[r2SCAN+rVV10 shifted to the HSE06 gap] U2LaNa3Te6 [C2/m, no. 12]: refractive index n at 37° from [100] (λ = 589 nm) = 2.51, index of refraction at 589 nm along a principal axis tilted 39° from b = 2.57, principal refractive index at 589 nm (axis inclined 35° to c) = 2.59
[r2SCAN+rVV10] C7H13ClN2O [P-1]: ΔEf = -0.19 eV per atom